Computed values

Si dangling bond back-bonded to three Si atoms near the HfSiO4/Si(001) interface, 0.6 Å into the Si from interface 1, the upper (001) face of Si against HfSiO4, total charge 0, reaction: Si• + H2 → Si-H + H by RPBE (remark: one path at one site in one model; the released atom ends up bonded, not free; the same calculation in HSE06 missed its lab check) → forward barrier 1.12 eV
an O vacancy near the interface of Al2O3 on As-terminated GaAs(001), 1.8 Å into the amorphous Al2O3 from interface 1, the upper As-terminated (001) face of GaAs against Al2O3, total charge +1, reaction: H in the O vacancy → the vacancy + H on a nearby anion by HSE06 (remark: one path at one site in one model; not checked against measurements) → forward barrier 1.98 eV, reverse barrier 0.97 eV, reaction energy (final less initial state) 1.02 eV